First-principles data

orthorhombic ordered In0.75Ga0.25As (space group Pmm2) was studied in PBEsol, where its formation energy from the elements equals -0.21 eV atom⁻¹.
VWCN (space group P3m1) was studied in HSE06 (remark: doubtful: it includes the strain energy of another functional's geometry), where its formation energy from the elements equals -0.63 eV atom⁻¹.